Calculated properties

We ran GGA-PBE on SbGaP2 (P-4m2) and found that its density of states within about 0.2 eV of the Fermi level is 0.452 states/eV per atom and its mean Fermi velocity is 5.123 10⁵ m/s.
When Sr<sub>2</sub>NbTiO<sub>6</sub> (P4/mmm) ((001) plane strained biaxially by +4.5%) is calculated with GGA-PBEsol, the density of states within about 0.2 eV of the Fermi level is 0.230 states/eV per atom, the energy relative to the unstrained cell is 57.02 meV/atom and the mean in-plane stress, positive in tension is 14.73 GPa.